Simulation summary

compound, symmetry, functional, remark, net magnetization [μB/atom]
MgAl2Se4, R-3m, HSE06+D3, -, 0.00
Sm3Ni4Si4I, I-4m2, r²SCAN, 4f moments left out, 0.00
β′-As2Te3, P21/m, r2SCAN+rVV10, -, 0.00
TaMoSe, P4/nmm, optB86b-vdW, -, 0.00
HfTa2B2C2, P63/mmc, r²SCAN, -, 0.00
Ru5OsAl7, I4mm, r²SCAN, -, 0.00
GaAlS3, P31c, r²SCAN, -, 0.00
Ca12CuMg5Ir6O36, P-1, r²SCAN, the magnetic order is undecided, 0.08
Sc15VFeRu8Pt7, R3m, r²SCAN, the magnetic order is undecided, 0.02
KBaPbF5, P3m1, r2SCAN+U, -, 0.00
Pd6TlBi11, Cm, r²SCAN, -, 0.00
InPaO4, P2/c, r2SCANh, -, 0.00
TiTa2W5Hg, Cmcm, r²SCAN, -, 0.00
Cd2Si3Se8, P-4, r²SCAN, -, 0.00
KPbBiTeO6, R-3, r²SCAN, -, 0.00
Na2TaNbO6, R3, r²SCAN, -, 0.00
Ni4VW3O16, P2, r²SCAN, -, 0.00
MgZnSnO4, I-42d, r²SCAN, -, 0.00
TlCo3O6, Cmcm, r²SCAN, -, 0.00
SrLa2Ga2O7, I4/mmm, r²SCAN, -, 0.00
Al2Ge2O7, P21/c, r²SCAN, -, 0.00
TlCuMgCdS4, I-4, r2SCAN+rVV10, -, 0.00
Zn3SeS2, I-4m2, r²SCAN, -, 0.00
La4Ni17Ru3, P-62m, r²SCAN, the magnetic order is undecided, 0.39
RbHgF3, Pnma, r²SCAN, -, 0.00
Ti13P2S27, P1, HSE06+D3, -, 0.00
AcGe2, P4332, r²SCAN, -, 0.00
Ta3Cr2Si3B, P63/mcm, r²SCAN, -, 0.00
ScNb2Os4Al, P4/mmm, r²SCAN, -, 0.00
GaAlTe2, Cmc21, r2SCAN+rVV10, -, 0.00
scandium(III) telluride (Sc2Te3), R-3, r²SCAN, -, 0.00
Bi2SbTe3, P-3m1, r2SCAN+rVV10, -, 0.00